M05-2X gives AlIn3N8Sc4 (Pmm2) a computed maximum bandgap in the neighbourhood of the Fermi energy of 4.491 eV and a computed HOMO-LUMO gap of 4.491 eV. rVV10 predicts that S3Sb2Sc2Se3 (Pm) has a ΔE_f of -1.07 eV per atom. r2SCAN gives BaFeIO6 (P312) (remark: not the ground state) a ΔE_f of -1.50 eV per atom. PBEsol predicts that MoNi2Zn (P4/mmm) (remark: without LO-TO splitting) has a highest optical phonon frequency at Γ of 270 cm^-1. LDA gives Au2MgMn (P4/mmm) a density of states within about 0.2 eV of the Fermi energy of 0.451 states/eV per atom, a mean carrier speed at the Fermi energy of 6.934 10⁵ m/s, a near-E_F spin polarization of -30.09 % and a largest single-site spin moment (m_max) of 3.642 Bohr magnetons. HSE06 gives P substituting for As in ScZr2As (Cmcm) (1 in 6) a density of states within about 0.4 eV of the Fermi energy of 0.626 states/eV per atom. r2SCAN gives Co3Pd2Pt (C2/m) a computed energy gap of 0.00 eV. PET-OMat-S (machine-learned potential) gives BaLi2SSiTe3 (Cm) a G_VRH of 11.61 GPa, a VRH-averaged elastic modulus E of 30.32 GPa, a maximum zone-centre vibrational frequency of the computational cell of 477.4 cm^-1, a ν_H of 0.306, a longitudinal sound speed in the polycrystalline material of 3.181 km s⁻¹ and an aggregate shear-wave velocity V_S of 1.682 km s⁻¹. MACE-MPA-0 (machine-learned potential) gives a cobalt substitutional on indium (site 1 of 2) in In3Te4 (R-3m) (1 out of 12) (remark: doubtful: it includes the strain energy of another functional's geometry) a ΔE_sub of 1.06 eV. r2SCAN+rVV10 predicts that Pt7Si2Zr (I4/mmm) (remark: doubtful: it includes the strain energy of another functional's geometry) has a ΔE_f of -0.93 eV per atom. rVV10 predicts that a nanosheet of Ga2InSe2Te (Cm) (2 ML) (remark: doubtful) has a conduction band minimum below the vacuum level of 4.51 eV. AM05 predicts that a neutral iodine monovacancy (site 2 of 2) in I6Na2SbTl (R3) (30-atom simulation cell) has a total spin magnetic moment of the cell of 1 Bohr magnetons and a largest single-site spin moment (m_max) of 0.388 Bohr magnetons. HSEsol predicts that the (010) surface of ErSeO3Cl (Pnma) (3.5 Å film) has a total magnetic moment per atom of 0.50 μB/atom. r2SCAN gives a calcium substitutional on sodium in elpasolite cesium sodium lanthanum chloride (Fm-3m) (1 out of 4) a cell length a of 11.01 angstrom, an average nearest-neighbor distance at the 6-coordinate dopant site of 2.694 angstrom and a ΔV/V (per-atom volumes) of 0.872 %. HISS+SOC gives BaIn2PtRh(100) (P4/nmm) (9.3 Å thin film) a WF of 3.49 eV. rVV10 predicts that a nanosheet of H2S2SeTh2 (R-3m) (3 ML) has an electron effective mass of 0.68 mₑ. LDA predicts that BaGa2MgZn2 (P-3m1) (remark: doubtful: it includes the strain energy of another functional's geometry) has a ΔE_f of -0.31 eV per atom. PBEsol gives Cu7Pd2 (P-31m) a ΔE_f of -0.04 eV per atom. r2SCAN+rVV10 predicts that a barium substitutional on potassium in Cl2FrK (R-3m) (1 out of 7) has a ΔE_sub of 0.34 eV. r2SCAN gives an oxygen substitutional on nitrogen (next to 3 Mg and 3 Mo) in MgMo2N4Zn (P-3m1) (1 out of 16) a ΔE_sub of -1.07 eV. r2SCAN predicts that CuIrMg4 (P4/mmm) has a ΔE_f of -0.20 eV per atom. PET-OMat-S (machine-learned potential) predicts that AuPd2Sn4 (C2/m) (remark: without LO-TO splitting) has a highest optical phonon frequency at Γ of 176 cm^-1. r2SCAN+D3(BJ) gives Br6SrTh (Pmma) a ΔE_f of -2.34 eV per atom. PBEsol gives Al5Ni3Pt2(110) (P2/m) (10.9 Å thin film) a γ_surf of 2.01 J/m2. r2SCAN gives a (110) film of Fe4PtNi (about 8 Å thick (on the ordered crystal's own axes)) a WF of 4.96 eV. HSE06 predicts that a nickel substitutional on gold in Au2Nb (P6/mmm) (1 out of 18) has a density of states within about 0.4 eV of the Fermi energy of 0.249 states/eV per atom. r2SCAN gives Ir2LaSbSn(100) (P4/nmm) (4.4 Å thin film) a mean distance to the closest neighbouring atom of 2.670 angstrom, a film thickness t from the outermost nuclear positions of 3.377 angstrom and a minimum nearest-neighbour distance of 2.533 angstrom. PBEsol predicts that a (0001)-oriented slab of IrO6Ru2 (film thickness ~8 Å, {111}-oriented with respect to the parent cubic axes, Se in place of the outermost O) has a mean distance to the closest neighbouring atom of 2.188 angstrom, a thickness between the outermost atoms of 8.857 angstrom and a separation between a replacement atom and the closest atom in the rest of the thin film of 2.445 angstrom. MACE-MPA-0 (machine-learned potential) predicts that Pt3V2Zn (P4/mmm) has a ΔE_f of -0.57 eV per atom. LDA gives the (010) surface of RhSn4 (Ccce) (11.5 Å film) a WF of 4.49 eV. MACE-MPA-0 (machine-learned potential) gives a nitrogen substitutional on oxygen (site 1 of 3) in HfLa2MgO6 (P21/c) (1 out of 24) a ΔE_sub of 4.89 eV. r2SCAN gives a neutral Ni vacancy (site 4 of 4) in Cr2Ni9Sn (P4/mmm) (48-atom cell) an average outward displacement of the defect's nearest neighbors of -0.017 angstrom and a maximum atomic displacement in the host lattice of 0.124 angstrom.